Simulation summary

With LC-ωPBE, we obtain for a Si dangling bond (backed by three Si, a centre of the Pb family) near the interface of SiO2 on Si0.75Ge0.25(110) coherently strained to Si (0.9 Å into the Si0.75Ge0.25 from interface 1, total charge 0, reaction: Si• + HF → Si-F + H) (remark: one path at one site in one model; the released atom ends up bonded, not free; not checked against measurements) an initial-state energy relative to the isolated neutral dangling bond and gas-phase HF of 0.14 eV, a transition-state energy, ETS, with the bare neutral dangling bond and HF in the gas phase as the energy zero of 1.36 eV, a final-state energy, EFS, with the bare neutral dangling bond and HF in the gas phase as the energy zero of 0.10 eV and a reaction energy from isolated reactants to isolated products of 0.18 eV.